Computed values

Formula  Symmetry  Functional  Result
tetragonal Fe2Si2Zr  I4/mmm  PET-OMAD-S (machine-learned potential)  shear modulus (Hill average) 83.11 GPa; Young's modulus (Hill average) 216.4 GPa; elastic constant C11 272.6 GPa; elastic constant C12 116.8 GPa; elastic constant C13 146.3 GPa; elastic constant C33 277.0 GPa
half-Heusler GeNiZr  -  PET-OMat-S (machine-learned potential)  shear modulus (Hill average) 76.94 GPa; Young's modulus (Hill average) 195.0 GPa; elastic constant C11 250.4 GPa; elastic constant C12 83.94 GPa; elastic constant C44 73.02 GPa; Poisson's ratio (Hill average) 0.267
trigonal BeCdTe3Zn  P3m1  PET-OMAD-S (machine-learned potential)  shear modulus (Hill average) 20.34 GPa; Young's modulus (Hill average) 53.33 GPa; elastic constant C11 74.52 GPa; elastic constant C12 29.94 GPa; elastic constant C13 30.08 GPa; elastic constant C33 96.25 GPa
Sc2BiSb  P4/mmm  DFT (PBEsol)  shear modulus (Hill average) 34.29 GPa; Young's modulus (Hill average) 88.06 GPa; highest zone-centre vibration of the computed cell 212.2 cm⁻¹; energy of mixing from ScSb and ScBi in the Fm-3m structure 5.154 meV/atom; Poisson's ratio (Hill average) 0.284; longitudinal speed of sound in a polycrystal 4.063 km/s